Simulation summary

Crystal & Case & Method & Remark & Result \\
\hline
vacuum-separated Hf0.5Zr0.5O2 (-101) slab containing 8 cation layers and constructed from the monoclinic structure (space group P21/c) & Hf and Zr in alternate planes, at -1.5% biaxial strain, bare & HSE06 on r²SCAN+rVV10 geometries & not checked against measurements & surface energy (mean of both faces, relative to the equally strained crystal) 1.37 J/m²; energy relative to the bulk monoclinic (P21/c) phase without strain 375.9 meV per cation; energy of the equally strained crystal that it was cut from relative to the bulk monoclinic (P21/c) phase without strain 11.9 meV per cation; magnitude of the difference between its faces' vacuum levels 0.01 eV \\
polar o-phase (Pca21) HfO2 (001) film with 4 layers of metal ions and vacuum on both sides & polar axis c, with 1 × (OH⁻ added on the positive face and H⁺ added on the negative face) per 26 Å² cell & one-shot HSE06 on r²SCAN+rVV10 orbitals and geometries & not checked against measurements & surface energy (mean of both faces, relative to the crystal and free H2O at 0 K) 1.26 J/m²; energy relative to the bulk monoclinic (P21/c) phase and free H2O at 0 K 588.5 meV per cation; energy of the crystal that it was cut from relative to the bulk monoclinic (P21/c) phase 71.9 meV per cation \\
a free-standing (-101) film of 8 cation layers cut from monoclinic (P21/c) ZrO2 & with 1 NH3 taken up on each face per 35 Å² cell & PBEsol on r²SCAN+rVV10 geometries & not checked against measurements & surface energy (mean of both faces, relative to the crystal and free NH3 at 0 K) 0.83 J/m²; energy relative to the bulk monoclinic (P21/c) phase and free NH3 at 0 K 230.1 meV per cation; energy change from the bare film (per NH3 taken up, negative if favorable) -1.121 eV \\